[r²SCAN+U] Fe5SiO8 (space group P21/c): largest atomic moment = 3.88 μB, magnetisation = 0.00 T, lead of parallel spins over the best other order = -111 meV per magnetic atom
[r2SCAN] InWO4 (space group Cmmm) (remark: the magnetic order is undecided): largest atomic moment = 0.43 μB, magnetisation = 0.16 T, lead of parallel spins over the best other order = 0.0 meV per magnetic atom
[r2SCAN] Ho2Co15Ni2 (space group R-3m) (remark: 4f moments left out): largest atomic moment = 1.90 μB, magnetisation = 1.30 T, size of the spin polarisation at Fermi level = 65 %, lead of parallel spins over the best other order = 137 meV per magnetic atom
[r2SCAN] V7W (space group R-3m) (remark: the magnetic order is undecided): largest atomic moment = 0.63 μB, magnetisation = 0.00 T, size of the spin polarisation at Fermi level = 0.00 %, lead of parallel spins over the best other order = -4 meV per magnetic atom
[r²SCAN+D4] Ce2SeF4 (space group R-3m) (remark: the magnetic order is undecided): largest atomic moment = 0.95 μB, magnetisation = 0.00 T
[r2SCAN] NiPd4Al (space group Cmmm): largest atomic moment = 0.89 μB, magnetisation = 0.00 T, size of the spin polarisation at Fermi level = 0.00 %, lead of parallel spins over the best other order = -11 meV per magnetic atom
[r2SCAN] CrAl7 (space group Cmmm): largest atomic moment = 3.06 μB, magnetisation = 0.00 T, size of the spin polarisation at Fermi level = 0.00 %, lead of parallel spins over the best other order = -119 meV per magnetic atom
[r2SCAN] ScZnAl (space group Immm) (remark: the magnetic order is undecided): largest atomic moment = 0.09 μB, magnetisation = 0.03 T, size of the spin polarisation at Fermi level = 10 %, lead of parallel spins over the best other order = 1 meV per magnetic atom
[r2SCAN] TlMn3S6 (space group P-3m1) (remark: the magnetic order is undecided): largest atomic moment = 3.24 μB, magnetisation = 0.56 T, size of the spin polarisation at Fermi level = 73 %, lead of parallel spins over the best other order = 1 meV per magnetic atom
[r2SCAN] Mg2CrNb2O8 (space group C2/c): largest atomic moment = 2.82 μB, magnetisation = 0.33 T, lead of parallel spins over the best other order = 1 meV per magnetic atom
[r²SCAN+U] Ag2V2O7 (space group C2/c): largest atomic moment = 0.35 μB, magnetisation = 0.00 T, lead of parallel spins over the best other order = -27 meV per magnetic atom
[r2SCAN] Ni15O16 (space group R-3m) (remark: the magnetic order is undecided): largest atomic moment = 1.59 μB, magnetisation = 0.00 T, size of the spin polarisation at Fermi level = 100 %, lead of parallel spins over the best other order = -127 meV per magnetic atom
[r2SCAN] Ni12Pt3Al (space group P4/mmm): largest atomic moment = 0.92 μB, magnetisation = 0.57 T, size of the spin polarisation at Fermi level = 68 %, lead of parallel spins over the best other order = 7 meV per magnetic atom
[r2SCAN] MgTi4O8 (space group F-43m) (remark: the magnetic order is undecided): largest atomic moment = 0.25 μB, magnetisation = 0.00 T, size of the spin polarisation at Fermi level = 0.00 %, lead of parallel spins over the best other order = -3 meV per magnetic atom
[r²SCAN+U] VSO4 (space group Cmcm): largest atomic moment = 2.28 μB, magnetisation = 0.00 T, lead of parallel spins over the best other order = -31 meV per magnetic atom
[r²SCAN+U] Zr2MoO6 (space group P-1) (remark: the magnetic order is undecided): largest atomic moment = 1.15 μB, magnetisation = 0.23 T, lead of parallel spins over the best other order = 0.0 meV per magnetic atom
[r2SCAN] HfZr3N2 (space group P-3m1) (remark: the magnetic order is undecided): largest atomic moment = 0.06 μB, magnetisation = 0.09 T, size of the spin polarisation at Fermi level = 20 %
[r2SCAN] tetragonal Mn2B (space group I4/mcm): largest atomic moment = 2.62 μB, magnetisation = 0.03 T, size of the spin polarisation at Fermi level = 39 %, lead of parallel spins over the best other order = -277 meV per magnetic atom
[r²SCAN+U] Fe2GeO5 (space group Pnnm): largest atomic moment = 3.95 μB, magnetisation = 0.00 T, lead of parallel spins over the best other order = -129 meV per magnetic atom
[r²SCAN+U] columbite CoNb2O6 (remark: the magnetic order is undecided): largest atomic moment = 2.61 μB, magnetisation = 0.34 T, lead of parallel spins over the best other order = 0.0 meV per magnetic atom
[r²SCAN+rVV10] CsGdCdTe3 (space group Cmcm): largest atomic moment = 7.03 μB, magnetisation = 0.00 T, lead of parallel spins over the best other order = -1 meV per magnetic atom
[r²SCAN+U] Li4Mn3O8 (space group R-3m) (remark: the magnetic order is undecided): largest atomic moment = 2.63 μB, magnetisation = 0.76 T, lead of parallel spins over the best other order = 0.0 meV per magnetic atom
[r²SCAN+rVV10] MnTa3S6 (space group P6322): largest atomic moment = 4.10 μB, magnetisation = 0.28 T, size of the spin polarisation at Fermi level = 47 %, lead of parallel spins over the best other order = 20 meV per magnetic atom
[r²SCAN+U] Cu3Ti4O12 (space group Immm): largest atomic moment = 0.69 μB
[r²SCAN+U] Bi2NiO6 (space group P-31m): largest atomic moment = 1.74 μB, magnetisation = 0.00 T, lead of parallel spins over the best other order = -7 meV per magnetic atom
[r2SCAN] U2NiGe2 (space group C2/m): largest atomic moment = 1.69 μB, magnetisation = 0.00 T, size of the spin polarisation at Fermi level = 0.00 %
[r²SCAN+U] Mg8Mn3O11 (space group R-3m): largest atomic moment = 4.24 μB, magnetisation = 0.00 T, lead of parallel spins over the best other order = -48 meV per magnetic atom
[r2SCAN] Co5Cu (space group Amm2): largest atomic moment = 1.93 μB, magnetisation = 1.61 T, size of the spin polarisation at Fermi level = 61 %, lead of parallel spins over the best other order = 68 meV per magnetic atom
[r2SCAN] Li3Ta4O12 (space group P1) (remark: the magnetic order is undecided): largest atomic moment = 0.70 μB, magnetisation = 0.05 T, lead of parallel spins over the best other order = 0.0 meV per magnetic atom
[r²SCAN+U] NaGaVO4 (space group P2/c) (remark: the magnetic order is undecided): largest atomic moment = 0.77 μB, magnetisation = 0.00 T, lead of parallel spins over the best other order = -1 meV per magnetic atom
[r2SCAN] Mn13Ge2 (space group P-1): largest atomic moment = 3.78 μB, magnetisation = 0.00 T, size of the spin polarisation at Fermi level = 0.00 %, lead of parallel spins over the best other order = -148 meV per magnetic atom
[r2SCAN] GdMn3V4O12 (space group Im-3) (remark: the magnetic order is undecided): largest atomic moment = 6.88 μB, magnetisation = 0.74 T, size of the spin polarisation at Fermi level = 100 %, lead of parallel spins over the best other order = -1 meV per magnetic atom